anatase TiO2 supercell of 16 formula units containing 1 substitutional Be (Ti site) and 1 interstitial Be, lowest-energy configuration found, zero stress, space group P1, axes of the ideal anatase cell with a ≤ b
functional: DFT (PBEsol)
remark: not checked against measurements
lattice constant a: 3.772 Å
lattice constant b: 3.775 Å
lattice constant c: 9.542 Å
volume per formula unit: 33.97 Å³
largest deviation of a cell angle from 90°: 0.2 degrees

amorphous Al2O3 with 7.2 OH/nm², reaction [C5H7O2]* + MoOF4 → F* + [C5H7O2]MoOF3* at a full inhibitor layer of acetylacetone (enol) (bound by Hacac + OH* → C5H7O2* + H2O; 3.6 per nm²), less one molecule per cell,, 1.11 nm² periodic slab, gas held at 10 Pa
functional: transition-state theory on HSE06-D3(BJ)//r2SCAN+rVV10
remark: not checked against measurements; one patch of a glass that a learned potential made; the product can fall back, so it assumes a further step that takes 1 s; the slab has a lower form; with estimated vibrations
log10 of the net rate per site in s⁻¹, ignoring competing reactions (250 °C): -14.8
log10 of the net rate per site in s⁻¹, ignoring competing reactions (400 °C): -14.6
log10 of the net rate per site in s⁻¹, ignoring competing reactions (550 °C): -14.5

gaseous MoMe(CO), name: carbonyl(methyl)molybdenum
functional: ωB97X-D3(BJ)
zero-point energy: 1.110 eV
lowest harmonic wavenumber: 44 cm-1
highest harmonic wavenumber: 3077 cm-1

reaction 2 Ni(tmeda)Cl2(g) + SiHCl3(g) + 3 H2(g) → Ni2Si(s) + 2 tmeda(g) + 7 HCl(g), tmeda: tetramethylethylenediamine
functional: rev-vdW-DF2
remark: this method missed its lab check, putting depositions too far uphill
electronic reaction energy: 1.89 eV
reaction free energy with each gas at 1 bar (200 °C): -0.78 eV
reaction free energy with each gas at 1 bar (300 °C): -1.29 eV
reaction free energy with each gas at 1 bar (400 °C): -1.80 eV

the aqueous cleavage of the Ge-Ge bond of GeH2F-GeH3 (a cluster model of germanium) by HF, 3 further explicit waters, etchant at 1 mol/L, associative path
functional: ωB97M-V/C-PCM//B3LYP-D4
remark: this method missed its lab check; in ωB97M-V/SMD it lies below a neighboring minimum, so is no barrier from that side
Gibbs energy of the first transition state relative to the separated reactants (Ge-F forms and 2 H transfers, 25 °C): 49.6 kJ/mol

reaction of TiCl4 with Si2Cl6 to form Ti(SiCl3)Cl3 and SiCl4 in the gas phase
functional: ωB97M-V//ωB97X-D3(BJ)
remark: not checked against measurements
activation enthalpy at 298 K (from separated reactants, singlet path): 218.1 kJ/mol

Si(100)-(2×1), with one OH and one H on each dimer, and every OH on the same side of the row, after replacing 3.4 OH per nm² by F, 1.18 nm² cell
functional: r2SCAN+rVV10
remark: from a provisional projection
mean ICOHP of the intact back bonds to Si before the modification (surface Si bonded to 1 F of the added atoms): -5.38 eV
mean ICOHP of the intact back bonds to Si after the modification (surface Si bonded to 1 F of the added atoms): -5.48 eV

gaseous SnH3(OiPr)⁻, doublet, anion of: trihydrido(isopropoxo)tin
functional: ωB97X-D3(BJ)
shortest Sn-H distance (center to ligand): 1.744 Å
longest Sn-H distance (center to ligand): 1.853 Å
Sn-O distance: 2.169 Å
smallest H-Sn-H angle: 97 degrees
largest H-Sn-H angle: 104 degrees
smallest H-Sn-O angle: 90 degrees

Co(PF2)* → Co* + PF2* on the Al/Co-terminated (110) surface of CoAl
functional: r2SCAN+rVV10//rev-vdW-DF2
remark: this method puts whole depositions too far uphill; the energy of spin polarization is rev-vdW-DF2's; the program warned about an electronic state; the slab's lower magnetic state isn't used
reaction energy (each species adsorbed separately): -0.52 eV

bare monoclinic HfO2(-111), P atom (bonded to 3 H, and to Hf of the surface) of intact adsorbed PH3, coverage 0.76 per nm²
functional: r2SCAN on r2SCAN+rVV10 geometries
Bader charge of P (ground state): 1.44 e
Bader charge of P (with the core hole, counting its charge): 0.31 e
adsorbate's gain of Bader electrons with the core hole (which overstates the charge transfer): 0.20

a-InGaO (In:Ga = 3:1), O atom (bonded to 1 In and 2 Ga; to 2 In and 2 Ga without the defect; 2.62 Å from the defect) at an O vacancy (charge 0; the missing O was bonded to 1 In and 2 Ga; nearest metals Ga at 1.5 Å, In at 1.9 Å, Ga at 2.4 Å, Ga at 2.7 Å and Ga at 3.5 Å)
functional: HSE06 on r2SCAN geometries
remark: such values missed their lab check; a learned potential made the glass
quadrupole coupling C_Q of ¹⁷O: 5.02 MHz

a free-standing (110) film of 6 cation layers cut from tetragonal (P42/nmc) Hf0.5Zr0.5O2, indexed on a 3.6 × 3.6 × 5.2 Å cell, Hf and Zr in alternate planes, with 1 × (3 O replaced by 2 N) on each face per 26 Å² cell
functional: r2SCAN+rVV10
remark: not checked against measurements; the film left that phase as it relaxed, and what it became depends on the search
excess stress per face along the cell's 5.06 Å edge (positive if tensile): -1.09 N/m
excess stress per face perpendicular to the cell's 5.06 Å edge (positive if tensile): 1.29 N/m
magnitude of the shear excess stress per face along the cell's 5.06 Å edge: 4.55 N/m

gaseous Si(OMe)2(OiPr)⁺, singlet, cation of: isopropoxodimethoxosilicon
functional: ωB97X-D3(BJ)
shortest Si-O distance (center to ligand): 1.558 Å
longest Si-O distance (center to ligand): 1.565 Å
smallest O-Si-O angle: 118 degrees
largest O-Si-O angle: 122 degrees

(CH3)3SiCl* on an otherwise adsorbate-free Cu(100) facet, 0.99 intact molecules per nm²
functional: rev-vdW-DF2
shortest bond from adsorbate Cl to surface Cu: 2.65 Å

the gas-phase dissociative ionization e⁻ + TiCl(NH2) → Ti(NH2) + Cl⁺ + 2 e⁻
functional: CCSD(T)//ωB97X-D3(BJ)
remark: not checked against measurements
thermochemical threshold energy at 0 K: 18.07 eV

AlMe2Cl adsorbed on α-cristobalite SiO2(101) with 4.9 Cl per nm², 0.61 intact molecules per nm²
functional: HSE06-D3//r2SCAN+rVV10
remark: not checked against measurements; at best metastable, as a reacted form is lower in r2SCAN+rVV10
adsorption energy (against half a free [AlMe2Cl]2 molecule): 0.15 eV

a-InGaZnO4, O atom (bonded to 2 In, 1 Ga and 1 Zn; 2.90 Å from the defect) at an O vacancy holding two H (charge 0; as two H on metals; the missing O was bonded to 2 In and 1 Ga; nearest metals In at 2.0 Å, Ga at 2.0 Å, In at 2.9 Å, Ga at 3.6 Å and Ga at 3.9 Å)
functional: HSE06 on r2SCAN geometries
remark: such values missed their lab check; a learned potential made the glass; includes a lasting rearrangement of the glass
quadrupole coupling C_Q of ¹⁷O: 3.40 MHz

Ir(CO)3 adsorbed on Ir(211)
functional: RPBE//rev-vdW-DF2
remark: the same calculation in rev-vdW-DF2 missed its lab check
formation energy (against Ir(s), CH4(g), H2O(g) and H2(g)): 3.55 eV

Ti2N (dititanium nitride) [P4_2/mnm, no. 136], Cu_Ti center
functional: PBEsol on r2SCAN geometries
remark: not checked against measurements
solution energy (against bulk Cu and bulk Ti): 3.28 eV

the aqueous cleavage of the Si-O bond of SiF3-OSi(OH)3 (a cluster model of SiO2) by HCl, 3 further explicit waters, etchant at 1 mol/L, its parts already together, associative path
functional: ωB97M-V/C-PCM//B3LYP-D4
remark: this method missed its lab check
Gibbs energy of the reactant complex relative to the separated reactants (25 °C): 16.8 kJ/mol
Gibbs energy of the first transition state relative to the separated reactants (Si-Cl forms and Si-O forms, 25 °C): 78.6 kJ/mol
Gibbs energy of the first intermediate relative to the separated reactants (adduct, 25 °C): 58.7 kJ/mol
Gibbs energy of the second intermediate relative to the separated reactants (adduct, 25 °C): 52.5 kJ/mol
Gibbs energy of the third transition state relative to the separated reactants (Si-O breaks, 25 °C): 77.4 kJ/mol
Gibbs energy of the product complex relative to the separated reactants (25 °C): 73.2 kJ/mol

Cl-covered Si(001)-2×1, strained by −1.5% in its plane, reaction C (second layer) + Si (top layer) → C (top layer) + Si (second layer) (direct exchange between the top two layers; the two bonded atoms swap places directly, with no adatom or vacancy to help), 2.29 nm² cell
functional: transition-state theory on rev-vdW-DF2//r2SCAN+rVV10
remark: not checked against measurements
log10 of the rate constant of crossing the barrier in s⁻¹ (400 °C): -10.6
log10 of the rate constant of crossing the barrier in s⁻¹ (600 °C): -5.1
log10 of the rate constant of crossing the barrier in s⁻¹ (800 °C): -1.6
log10 of the rate constant of crossing the barrier in s⁻¹ (1000 °C): 0.8

the gas-phase dissociative electron attachment e⁻ + MoOI2 → MoOI + I⁻
functional: ωB97M-V//ωB97X-D3(BJ)
remark: not checked against measurements
thermochemical threshold energy at 0 K: 0.10 eV

monoclinic zirconia [P2_1/c, no. 14], (F_O + F_i) complex, most favourable atomic arrangement for each defect charge
functional: hybrid DFT (HSE06)
remark: the supercell may bias an open shell's anisotropy; not checked against measurements
change in formation energy at a hydrostatic volume change of -1.5% (charge -1, Fermi level at the valence band top): 49 meV
change in formation energy at a hydrostatic volume change of +1.5% (charge -1, Fermi level at the valence band top): -29 meV
change in formation energy at -2% biaxial strain in the (001) plane (charge -1, Fermi level at the valence band top): 148 meV
change in formation energy at +2% biaxial strain in the (001) plane (charge -1, Fermi level at the valence band top): -74 meV
change in formation energy at -1% strain under uniaxial stress along [100] (charge -1, Fermi level at the valence band top): -6 meV
change in formation energy at +1% strain under uniaxial stress along [100] (charge -1, Fermi level at the valence band top): 0 meV

C at the (11-24)[1-100] symmetric tilt grain boundary in hcp Ru, one solute atom per 0.65 nm²
functional: DFT (PBEsol)
remark: only its sign in r2SCAN was checked against measurements
Rice-Wang change in the work of separation per solute atom (negative if embrittling) (solute at its most stable site on either fracture surface): -0.38 eV

amorphous In-Ga-Zn oxide (In:Ga:Zn = 2:3:1), O atom (neighbours Ga at 1.79 Å (which has 4 O), In at 2.09 Å (6 O); 3.47 Å from the defect) at an O vacancy (charge +2; the missing O was bonded to 1 In, 1 Ga and 1 Zn; nearest metals In at 2.8 Å, Zn at 2.9 Å, Ga at 3.1 Å, In at 3.3 Å and Ga at 3.5 Å)
functional: HSE06 ΔSCF on r2SCAN geometries
remark: not checked against measurements; a learned potential made the glass; includes a lasting rearrangement of the glass; without the cell's charged background, about 0.2 eV higher per unit of positive charge
core-level O 1s binding-energy shift (relative to its element's mean in the defect-free film): -0.42 eV

gas-phase reaction TiCl3(OSiH3) → TiCl3 + OSiH3
functional: a collision-limit estimate on r2SCAN-D4//PBE0-D3(BJ)
remark: not checked against measurements
log10 of an upper bound on the high-pressure rate constant in s⁻¹ (200 °C): -32.5
log10 of an upper bound on the high-pressure rate constant in s⁻¹ (300 °C): -23.6
log10 of an upper bound on the high-pressure rate constant in s⁻¹ (400 °C): -17.3

amorphous oxide with a metal composition of In:Ga:Zn = 2:1:2, Ga atom (bonded to 4 O at 1.82 to 1.88 Å) (the lower in coupling of 2 such), pristine structure from quench run 1
functional: r2SCAN with semicore states
remark: such values missed their lab check; a learned potential made the glass
quadrupole coupling C_Q of ⁷¹Ga: -18.4 MHz

gas-phase ion-pair formation e⁻ + SbMe2(NHMe) → SbMe(NHMe)⁺ + CH3⁻ + e⁻
functional: B2GP-PLYP-D3(BJ)//ωB97X-D3(BJ)
remark: not checked against measurements
thermochemical threshold energy at 0 K: 8.89 eV

B on the Si site at the (011) twin boundary in MnP-type NiSi, 1.51 solutes per nm² of boundary
functional: DFT (r2SCAN)
shortest B-Ni distance: 2.06 Å
shortest B-Si distance: 2.44 Å
Bader charge of the B solute: -0.18 e
expansion normal to the boundary, relative to the clean one: -0.10 Å

the reaction Ti(CH3CH(CH3)O)(CH3C(CH3)O)* → Ti(CH3CH(CH3)O)* + CH3C(CH3)O* on Si-terminated C54-TiSi2(111)
functional: RPBE//rev-vdW-DF2
remark: this method puts whole depositions too far uphill
reaction energy (each species adsorbed separately): 0.18 eV

bare Ru(0001) versus amorphous SiO2 with 4.1 OH per nm², initial uptake of tricarbonyl(1,3-cyclohexadiene)ruthenium with no inhibitor, precursor at 10 Pa
functional: transition-state theory on r2SCAN+rVV10 (no better than guessing on published processes)
remark: this method missed its lab check on sticking probabilities; first steps on ideal surfaces, not a film's selectivity; one patch of a glass that a learned potential made; the limits are for a further step that takes 1 s or no time; the slab has a lower form; this approach missed its lab check on selectivity; uptake on Ru(0001) may be too high; uptake on SiO2 may be too low
lower limit of log10 of the uptake rate on Ru(0001) over that on SiO2 (150 °C): 4.6
lower limit of log10 of the uptake rate on Ru(0001) over that on SiO2 (250 °C): 4.8
lower limit of log10 of the uptake rate on Ru(0001) over that on SiO2 (350 °C): 4.9
upper limit of log10 of the uptake rate on Ru(0001) over that on SiO2 (150 °C): 12.4
upper limit of log10 of the uptake rate on Ru(0001) over that on SiO2 (250 °C): 13.5
upper limit of log10 of the uptake rate on Ru(0001) over that on SiO2 (350 °C): 12.0

Σ19 (116)[1-10] symmetric tilt grain boundary in rock-salt MgO
functional: DFT (r2SCAN)
remark: not checked against measurements
grain boundary energy: 2.280 J/m²
excess volume per area: 1.16 Å